compound  symmetry  system  theory  remark  result
GaSb  -  substitutional Be on the Ga site paired with a Sb monovacancy (Be_Ga–V_Sb), ground-state configuration in each charge state  DD-r²SCAN  not checked against measurements  P_min (q = +2, EF at VBM), lowest principal value of the elastic dipole tensor Pij (P > 0 for expansion) 5.3 eV; intermediate principal value of the elastic dipole tensor (positive = expansive) for charge state +2, Fermi level at the VBM 5.3 eV; largest principal value of the elastic dipole tensor in charge state +2 with the Fermi level at the VBM (positive for lattice expansion) 6.2 eV
cuprite Cu2O  -  substitutional Cl on the O site paired with an O monovacancy (Cl_O–V_O), ground-state configuration in each charge state  HSE06  not checked against measurements  P_min (q = +1, EF at VBM), lowest principal value of the elastic dipole tensor Pij (P > 0 for expansion) 1.2 eV; intermediate principal value of the elastic dipole tensor (positive = expansive) for charge state +1, Fermi level at the VBM 1.3 eV; largest principal value of the elastic dipole tensor in charge state +1 with the Fermi level at the VBM (positive for lattice expansion) 2.4 eV
sinoite (Si2N2O)  -  B interstitial defect (B_i), most stable configuration on the diffusion path  HSE06  a rival form or path lies close; not checked against measurements  P_min (q = +3, EF at VBM), lowest principal value of the elastic dipole tensor Pij (P > 0 for expansion) -19.7 eV; intermediate principal value of the elastic dipole tensor (positive = expansive) for charge state +3, Fermi level at the VBM -1.9 eV; largest principal value of the elastic dipole tensor in charge state +3 with the Fermi level at the VBM (positive for lattice expansion) 1.9 eV
4H-SiC  -  C on the Si site paired with substitutional N on the C site (C_Si–N_C), ground-state configuration in each charge state  HSE06  not checked against measurements  P_min (q = +1, EF at VBM), lowest principal value of the elastic dipole tensor Pij (P > 0 for expansion) -22.9 eV; intermediate principal value of the elastic dipole tensor (positive = expansive) for charge state +1, Fermi level at the VBM -16.6 eV; largest principal value of the elastic dipole tensor in charge state +1 with the Fermi level at the VBM (positive for lattice expansion) 1.9 eV
diamond-cubic Ge  Fd-3m  In on Ge's site next to a vacancy of Ge, in its lowest form at each charge  DD-r²SCAN  -  lowest principal elastic dipole moment at charge 0 (positive sign: defect expands the lattice) -15.6 eV; P2 (q = 0), elastic dipole tensor eigenvalue with P1 ≤ P2 ≤ P3 (positive for expansion) -5.9 eV; P1 in the 0 charge state (elastic dipole principal values ordered P1 ≥ P2 ≥ P3, positive for dilatation of the crystal) -0.5 eV
θ-Al2O3  -  Zr interstitial defect (Zr_i), most stable configuration on the diffusion path  PBEsol  a rival form or path lies close; not checked against measurements  P_min (q = +2, EF at VBM), lowest principal value of the elastic dipole tensor Pij (P > 0 for expansion) 23.4 eV; intermediate principal value of the elastic dipole tensor (positive = expansive) for charge state +2, Fermi level at the VBM 29.7 eV; largest principal value of the elastic dipole tensor in charge state +2 with the Fermi level at the VBM (positive for lattice expansion) 33.8 eV
GaAs  -  substitutional Te on the As site paired with an As monovacancy (Te_As–V_As), most stable configuration on the diffusion path  r2SCAN  a rival form or path lies close; this method missed its lab check  P_min (q = -2, EF at VBM), lowest principal value of the elastic dipole tensor Pij (P > 0 for expansion) -7.3 eV; intermediate principal value of the elastic dipole tensor (positive = expansive) for charge state -2, Fermi level at the VBM 3.4 eV; largest principal value of the elastic dipole tensor in charge state -2 with the Fermi level at the VBM (positive for lattice expansion) 4.8 eV
wurtzite ZnO  P63mc  Pd on Zn's site, in its lowest form at each charge  r2SCAN  not checked against measurements  lowest principal elastic dipole moment at charge 0 (positive sign: defect expands the lattice) 2.7 eV; P2 (q = 0), elastic dipole tensor eigenvalue with P1 ≤ P2 ≤ P3 (positive for expansion) 3.4 eV; P1 in the 0 charge state (elastic dipole principal values ordered P1 ≥ P2 ≥ P3, positive for dilatation of the crystal) 8.0 eV
beta-Ga2O3  C2/m  In on Ga's site next to interstitial Ga, in its lowest form at each charge  DD-r²SCAN  not checked against measurements  P_min (q = +1, EF at VBM), lowest principal value of the elastic dipole tensor Pij (P > 0 for expansion) 30.2 eV; intermediate principal value of the elastic dipole tensor (positive = expansive) for charge state +1, Fermi level at the VBM 34.2 eV; largest principal value of the elastic dipole tensor in charge state +1 with the Fermi level at the VBM (positive for lattice expansion) 40.6 eV
C-type Y2O3  -  substitutional Zr on the Y site paired with interstitial O (Zr_Y–O_i), ground-state configuration in each charge state  r2SCAN  the supercell may bias an open shell's anisotropy; unreliable, as a carrier is only weakly bound; not checked against measurements  P_min (q = -2, EF at VBM), lowest principal value of the elastic dipole tensor Pij (P > 0 for expansion) 1.5 eV; intermediate principal value of the elastic dipole tensor (positive = expansive) for charge state -2, Fermi level at the VBM 4.0 eV; largest principal value of the elastic dipole tensor in charge state -2 with the Fermi level at the VBM (positive for lattice expansion) 7.4 eV
diamond cubic Si  Fd-3m  Ga on Si's site next to interstitial Fe, in its lowest form at each charge  HSE06  -  lowest principal elastic dipole moment at charge 0 (positive sign: defect expands the lattice) 4.2 eV; P2 (q = 0), elastic dipole tensor eigenvalue with P1 ≤ P2 ≤ P3 (positive for expansion) 4.2 eV; P1 in the 0 charge state (elastic dipole principal values ordered P1 ≥ P2 ≥ P3, positive for dilatation of the crystal) 6.0 eV
zircon-type HfSiO4  -  substitutional F on the O site paired with substitutional Y on the Hf site (F_O–Y_Hf), ground-state configuration in each charge state  HSE06  the supercell may bias an open shell's anisotropy; not checked against measurements  P_min (q = +1, EF at VBM), lowest principal value of the elastic dipole tensor Pij (P > 0 for expansion) 10.6 eV; intermediate principal value of the elastic dipole tensor (positive = expansive) for charge state +1, Fermi level at the VBM 13.6 eV; largest principal value of the elastic dipole tensor in charge state +1 with the Fermi level at the VBM (positive for lattice expansion) 18.9 eV
zinc-blende BN  -  substitutional S on the N site paired with a B monovacancy (S_N–V_B), ground-state configuration in each charge state  r2SCAN  not checked against measurements  P_min (q = -1, EF at VBM), lowest principal value of the elastic dipole tensor Pij (P > 0 for expansion) -3.6 eV; intermediate principal value of the elastic dipole tensor (positive = expansive) for charge state -1, Fermi level at the VBM 26.1 eV; largest principal value of the elastic dipole tensor in charge state -1 with the Fermi level at the VBM (positive for lattice expansion) 26.1 eV
hcp Co  P63/mmc  Au-vacancy complex (Au_Co–V_Co), most stable configuration on the diffusion path  PBEsol  a rival form or path lies close; the same calculation in RPBE missed its lab check  lowest eigenvalue of the elastic dipole tensor (positive for lattice expansion) 2.7 eV; intermediate principal elastic dipole component (sign convention: positive = expansive) 5.3 eV; P1 (elastic dipole principal values ordered P1 ≥ P2 ≥ P3, positive for dilatation of the crystal) 7.8 eV
alpha-quartz SiO2  -  substitutional S on the O site paired with a Si monovacancy (S_O–V_Si), ground-state configuration in each charge state  HSE06  depends on the cell's size; not checked against measurements  lowest principal elastic dipole moment at charge 0 (positive sign: defect expands the lattice) -22.5 eV; P2 (q = 0), elastic dipole tensor eigenvalue with P1 ≤ P2 ≤ P3 (positive for expansion) 2.3 eV; P1 in the 0 charge state (elastic dipole principal values ordered P1 ≥ P2 ≥ P3, positive for dilatation of the crystal) 3.4 eV
monoclinic HfO2  P21/c  substitutional La on the Hf site paired with substitutional Sn on the Hf site (La_Hf–Sn_Hf), ground-state configuration in each charge state  r2SCAN  the pair may not be bound; not checked against measurements  P_min (q = -3, EF at VBM), lowest principal value of the elastic dipole tensor Pij (P > 0 for expansion) 34.6 eV; intermediate principal value of the elastic dipole tensor (positive = expansive) for charge state -3, Fermi level at the VBM 40.8 eV; largest principal value of the elastic dipole tensor in charge state -3 with the Fermi level at the VBM (positive for lattice expansion) 48.7 eV
rhombohedral LaAlO3  R-3c  Hf on Al's site next to interstitial H, in its lowest form at each charge  HSE06  rough, as the host's stress is far from linear; the supercell may bias an open shell's anisotropy; not checked against measurements  P_min (q = +1, EF at VBM), lowest principal value of the elastic dipole tensor Pij (P > 0 for expansion) 17.7 eV; intermediate principal value of the elastic dipole tensor (positive = expansive) for charge state +1, Fermi level at the VBM 24.2 eV; largest principal value of the elastic dipole tensor in charge state +1 with the Fermi level at the VBM (positive for lattice expansion) 32.4 eV
bixbyite In2O3  -  substitutional Mg on the In site paired with substitutional Mg on the In site (Mg_In–Mg_In), ground-state configuration in each charge state  DD-r²SCAN  the pair may not be bound; not checked against measurements  P_min (q = -2, EF at VBM), lowest principal value of the elastic dipole tensor Pij (P > 0 for expansion) -8.0 eV; intermediate principal value of the elastic dipole tensor (positive = expansive) for charge state -2, Fermi level at the VBM -7.0 eV; largest principal value of the elastic dipole tensor in charge state -2 with the Fermi level at the VBM (positive for lattice expansion) -6.6 eV
GaN  -  Mo interstitial defect (Mo_i), most stable configuration on the diffusion path  r2SCAN  the supercell may bias an open shell's anisotropy; not checked against measurements  P_min (q = +3, EF at VBM), lowest principal value of the elastic dipole tensor Pij (P > 0 for expansion) 16.2 eV; intermediate principal value of the elastic dipole tensor (positive = expansive) for charge state +3, Fermi level at the VBM 28.1 eV; largest principal value of the elastic dipole tensor in charge state +3 with the Fermi level at the VBM (positive for lattice expansion) 29.3 eV
hexagonal GeO2  -  In interstitial defect (In_i), most stable configuration on the diffusion path  HSE06  a rival form or path lies close; not checked against measurements  P_min (q = +3, EF at VBM), lowest principal value of the elastic dipole tensor Pij (P > 0 for expansion) -3.7 eV; intermediate principal value of the elastic dipole tensor (positive = expansive) for charge state +3, Fermi level at the VBM 1.3 eV; largest principal value of the elastic dipole tensor in charge state +3 with the Fermi level at the VBM (positive for lattice expansion) 4.1 eV
HfZrO4  Pc  substitutional Ta on the Hf site paired with an O monovacancy (Ta_Hf–V_O), ordered alloy, lowest-energy configuration for each charge state  r2SCAN  not checked against measurements  P_min (q = +1, EF at VBM), lowest principal value of the elastic dipole tensor Pij (P > 0 for expansion) -10.5 eV; intermediate principal value of the elastic dipole tensor (positive = expansive) for charge state +1, Fermi level at the VBM -8.0 eV; largest principal value of the elastic dipole tensor in charge state +1 with the Fermi level at the VBM (positive for lattice expansion) -2.5 eV
wurtzite AlN  P63mc  Sc on Al's site next to Si on Al's site, in its lowest form at each charge  HSE06  not checked against measurements  P_min (q = -1, EF at VBM), lowest principal value of the elastic dipole tensor Pij (P > 0 for expansion) 5.7 eV; intermediate principal value of the elastic dipole tensor (positive = expansive) for charge state -1, Fermi level at the VBM 12.9 eV; largest principal value of the elastic dipole tensor in charge state -1 with the Fermi level at the VBM (positive for lattice expansion) 16.5 eV
beta-Si3N4  -  substitutional B on the Si site paired with substitutional Ge on the Si site (B_Si–Ge_Si), ground-state configuration in each charge state  DD-r²SCAN  not checked against measurements  P_min (q = -1, EF at VBM), lowest principal value of the elastic dipole tensor Pij (P > 0 for expansion) -5.7 eV; intermediate principal value of the elastic dipole tensor (positive = expansive) for charge state -1, Fermi level at the VBM -4.6 eV; largest principal value of the elastic dipole tensor in charge state -1 with the Fermi level at the VBM (positive for lattice expansion) -4.5 eV
cubic diamond (C)  -  substitutional Be atom paired with a substitutional N atom (Be_C–N_C), ground-state configuration in each charge state  DD-r²SCAN  -  P_min (q = +1, EF at VBM), lowest principal value of the elastic dipole tensor Pij (P > 0 for expansion) 7.7 eV; intermediate principal value of the elastic dipole tensor (positive = expansive) for charge state +1, Fermi level at the VBM 7.7 eV; largest principal value of the elastic dipole tensor in charge state +1 with the Fermi level at the VBM (positive for lattice expansion) 16.1 eV